| compound | symmetry | case | functional | remark | result |
|---|---|---|---|---|---|
| BaMg2SbBi | P3m1 | - | r2SCAN | - | calculated band gap 1.12 eV |
| orthorhombic Ga₂BSb₃ | No. 44 | - | HSE06 | - | volume 24.8 Å³/atom |
| trigonal ordered Zr₀.₅Ti₀.₅C | No. 164 | - | LDA | - | density of states within about 0.2 eV of the Fermi level 0.154 states/eV per atom |
| tetragonal CuZr₂As₄ | No. 115 | - | r2SCAN+SOC | - | formation energy -0.81 eV/atom |
| Sc2GeS4 | R-3m | - | r2SCAN+D3(BJ) | - | formation energy -0.97 eV/atom |
| double perovskite ReBa₂LiO₆ | No. 225 | - | SCAN | - | formation energy -2.60 eV/atom |
| tetragonal ZrHf₂CN₂ | No. 139 | - | PBEsol | - | bulk modulus 267 GPa |
| tetragonal CdCsP | No. 129 | - | r2SCAN | - | calculated band gap 0.69 eV |
| monoclinic PbN₃Cl | No. 11 | [001] axis strained uniaxially by +2.4% | SevenNet-l3i5 (machine-learned potential) | doubtful: it relaxed to a cell whose proportions differ from the given one's by over 8% | energy relative to the unstrained cell 0.668 meV/atom; uniaxial stress, positive in tension 0.473 GPa |
| tetragonal YCaNO | No. 123 | - | LDA | - | formation energy -2.87 eV/atom |
| tetragonal CuFr₅O₂Te | No. 123 | -2% (110) biaxial strain | HISS | - | calculated smallest direct gap 1.986 eV |
| tetragonal GaAgMg₂Te₄ | No. 121 | [001] axis strained uniaxially by +4.5% | AM05 | - | volume 32.5 Å³/atom |
| CdI2-type HfS₂ | - | shear strain of +1.2% between the [1-100] and [11-20] directions | HSE06+D3(BJ) | - | calculated smallest direct gap 2.805 eV |
| In3BAs3Sb | Pm | - | SOGGA | without LO-TO splitting | highest zone-center phonon 518 cm-1 |
| monoclinic Sn₃Cd₃Se₂Te₄ | No. 12 | using the Pb₃Sn₃Se₂Te₄ cell parameters | PBEsol | - | lowest optical phonon at the zone centre (negative if imaginary) -71.04 cm⁻¹ |
| monoclinic Al₄InSb₄As | No. 8 | - | HSE06 | - | volume 28.9 Å³/atom |
| rhombohedral SnGeBi₂S₅ | No. 160 | - | rVV10 | - | density 5.452 g/cm³; mean distance to the nearest neighbour 2.735 Å; lattice constant a 4.027 Å; mean distance from the Bi site to its 6 nearest neighbours 2.887 Å |
| monoclinic Ag₄SiGeSe₆ | No. 8 | using the Ag₄SiGeS₆ cell parameters | r2SCAN | - | mean distance to the nearest neighbour 2.343 Å; mean distance from the Se site to its first shell of neighbours 2.380 Å |
| orthorhombic AgIrPt₂ | No. 47 | - | vdW-DF3-opt2 | - | formation energy 0.14 eV/atom |
| rhombohedral ZnSiN₂ | No. 160 | shear strain of +6.75% between the [1-100] and [0001] directions | MACE-MPA-0 (machine-learned potential) | - | energy relative to the unstrained cell 9.882 meV/atom; shear stress 4.160 GPa |
| ZnHgTe2 | P3m1 | +1.5% biaxial strain in the (11-20) plane | r2SCAN+SOC | - | volume 32.4 Å³/atom |
| trigonal Lu₂O₂S | No. 164 | - | r2SCAN+D3(BJ) | doubtful: it includes the strain energy of another functional's geometry | formation energy -3.54 eV/atom |
| CaAgRhH6 | F-43m | - | PBEsol | - | electron effective mass 0.55 m_e |
| tetragonal Zr₂Sc₈CdMg | No. 139 | under biaxial strain of +1.6% in the (110) plane, other dimensions fixed | PBEsol | without LO-TO splitting | highest zone-center phonon 247 cm-1 |